First-principles data

[HSE06+D3] AlSCl [No. 156]: calculated direct gap E_g,dir = 5.176 eV
[GGA-PBEsol] Rb2N3I (100) [No. 127], 6.2 Å film: calculated direct gap E_g,dir = 3.958 eV